First-principles data

Calculations on the (1 0 0) surface of AgSn intermetallic in I4/m (t_film = 10.6 Å) with HSE12s yield a density of states within about 0.2 eV of the Fermi level of 0.410 states/eV per atom.
Calculations on the (1 0 1) surface of Sr2PdIn2Sn4 intermetallic in I4/mmm (t_film = 5.7 Å) with DFT-PBEsol yield a density of states within about 0.2 eV of the Fermi level of 0.351 states/eV per atom.
Calculations on the (11-20) surface of calcium iridium oxide (CaIr2O6) in P-31m (t_film = 5.2 Å) with DFT (r2SCAN) yield a density of states within about 0.2 eV of the Fermi level of 0.210 states/eV per atom, a spin polarisation near the Fermi level of 14.13 % and a largest spin moment on one atom of 0.416 μB.
With DFT-PBEsol, we obtain for a (0001)-oriented film of TaRh3 intermetallic (roughly 11 Å in thickness, outermost Rh sites occupied by Co) a density of states within about 0.2 eV of the Fermi level of 0.960 states/eV per atom, a spin polarisation near the Fermi level of -45.31 % and a largest spin moment on one atom of 1.360 μB.
With DFT (r2SCAN), we obtain for the (1 1 0) surface of MgSc3In2 intermetallic in P4/mmm (t_film = 7.5 Å) a density of states within about 0.2 eV of the Fermi level of 1.191 states/eV per atom.
Calculations on the (1 0 0) surface of strontium palladium gold silicide (SrPdAuSi2) in I-4m2 (t_film = 6.5 Å) with DFT (r2SCAN) yield a density of states within about 0.2 eV of the Fermi level of 0.601 states/eV per atom.
With rVV10, we obtain for a two-dimensional (2D) nanosheet of LuHCl in R-3m (1 layer thick) a density of states within about 0.2 eV of the Fermi level of 0.146 states/eV per atom.
With rVV10, we obtain for a sheet of TaMoS3Te in P2/m (1 layer) a density of states within about 0.2 eV of the Fermi level of 0.592 states/eV per atom.
With DFT-PBEsol, we obtain for the (11-20) surface of Ba2PtAl intermetallic in R3m (t_film = 8.9 Å) a density of states within about 0.2 eV of the Fermi level of 0.851 states/eV per atom.
Calculations on the (10-11) surface of Y3Se2 in R-3c (8.5 Å film) with DFT-PBEsol yield a density of states within about 0.2 eV of the Fermi level of 0.856 states/eV per atom.
With DFT-PBEsol, we obtain for HfTi2V2N5 in I4/mmm a density of states within about 0.2 eV of the Fermi level of 0.544 states/eV per atom, a shear modulus (Hill average) of 178.6 GPa, a Young's modulus (Hill average) of 446.6 GPa, an elastic constant C11 of 547.8 GPa, an elastic constant C12 of 243.8 GPa and an elastic constant C13 of 124.9 GPa.
Calculations on the (100) surface of Sc2MnRh3 in Cmmm (8.7 Å film) with DFT (r2SCAN) yield a density of states within about 0.2 eV of the Fermi level of 0.495 states/eV per atom, a spin polarisation near the Fermi level of -14.89 % and a largest spin moment on one atom of 4.341 μB.
Calculations on the (1 1 0) surface of Ti3Mo2Pt intermetallic in P4/mmm (t_film = 8.9 Å) with HISS yield a density of states within about 0.2 eV of the Fermi level of 0.704 states/eV per atom.
Calculations on the (10-10) surface of La2Zn3Al6 intermetallic in P-62m (t_film = 6.7 Å) with mBEEF yield a density of states within about 0.2 eV of the Fermi level of 0.631 states/eV per atom.
With WC, we obtain for the (1 1 0) surface of Mg2AuAg intermetallic in Fm-3m (t_film = 9.2 Å) a density of states within about 0.2 eV of the Fermi level of 0.371 states/eV per atom.
Calculations on the (11-20) surface of Zr3NbAl2C2 in P3m1 (4.8 Å film) with DFT (r2SCAN) yield a density of states within about 0.2 eV of the Fermi level of 0.643 states/eV per atom.
With DFT (LDA), we obtain for Al2InP2Sb in P3m1 a density of states within about 0.2 eV of the Fermi level of 0.133 states/eV per atom.
With DFT-PBEsol, we obtain for the (11-20) surface of MnFe2Ni in P-6m2 (7.3 Å film) (remark: doubtful) a density of states within about 0.2 eV of the Fermi level of 1.238 states/eV per atom, a spin polarisation near the Fermi level of -15.71 % and a largest spin moment on one atom of 2.728 μB.
With DFT (r2SCAN), we obtain for the (1 1 0) surface of CsCl-type FeSi (t_film = 9.7 Å) a density of states within about 0.2 eV of the Fermi level of 0.362 states/eV per atom.
With r²SCAN+D3(BJ)-ATM, we obtain for the (110) surface of Sc5Cu4Al in P4/mmm (9.1 Å film) a density of states within about 0.2 eV of the Fermi level of 0.841 states/eV per atom.
With hybrid DFT (HSE06), we obtain for scandium molybdenum boride (ScMoB2) in Amm2 a density of states within about 0.2 eV of the Fermi level of 0.292 states/eV per atom and a mean Fermi velocity of 5.559 10⁵ m/s.
Calculations on the (1 1 0) surface of W4Ir5Zn intermetallic in P4/mmm (t_film = 7.8 Å) with r²SCAN+SOC yield a density of states within about 0.2 eV of the Fermi level of 0.792 states/eV per atom.
Calculations on the (1 0 1) surface of zirconium gold arsenide (Zr4AuAs) in P4/mcc (t_film = 8.4 Å) with DFT (r2SCAN) yield a density of states within about 0.2 eV of the Fermi level of 0.936 states/eV per atom.
With TM, we obtain for titanium manganese sulfide (TiMn2S6) in C2/m a density of states within about 0.2 eV of the Fermi level of 0.119 states/eV per atom, a spin polarisation near the Fermi level of -16.31 % and a largest spin moment on one atom of 2.871 μB.
With hybrid DFT (HSE06), we obtain for the (11-20) surface of Ta2W3 intermetallic in R-3m (t_film = 9.0 Å) a density of states within about 0.2 eV of the Fermi level of 0.512 states/eV per atom.
Calculations on a (100)-oriented film of scandium iron silicide (ScFeSi) (ca. 10 Å thick, in the ordered crystal's own setting, outermost Fe sites occupied by Mn) with DFT-PBEsol yield a density of states within about 0.2 eV of the Fermi level of 0.793 states/eV per atom, a spin polarisation near the Fermi level of -18.97 % and a largest spin moment on one atom of 2.829 μB.
With hybrid DFT (HSE06), we obtain for NiAl5 intermetallic in P-3m1 a density of states within about 0.2 eV of the Fermi level of 0.313 states/eV per atom.
Calculations on the (10-10) surface of Y2ZrIr3 in P63/mmc (9.8 Å film) with DFT (LDA) yield a density of states within about 0.2 eV of the Fermi level of 0.705 states/eV per atom.
With MVS, we obtain for the (101) surface of Ag2In2Sn in P4/mbm (6.1 Å film) (remark: doubtful) a density of states within about 0.2 eV of the Fermi level of 0.343 states/eV per atom.
Calculations on the (0 0 1) surface of Ir2Ni intermetallic in Pnma (t_film = 3.9 Å) with r²SCAN+SOC yield a density of states within about 0.2 eV of the Fermi level of 0.993 states/eV per atom, a largest spin moment on one atom of 0.922 μB and a largest orbital moment on one atom, in size of 0.056 μB.
With DFT (r2SCAN), we obtain for the (1 0 0) surface of silver fluoride (Ag2F5) in C2/c (t_film = 13.5 Å) a density of states within about 0.2 eV of the Fermi level of 0.386 states/eV per atom.
With DFT (LDA), we obtain for a (0001) film of Ni2Sn3 (about 11 Å thick, with Au for the outermost Ni) a density of states within about 0.2 eV of the Fermi level of 0.590 states/eV per atom.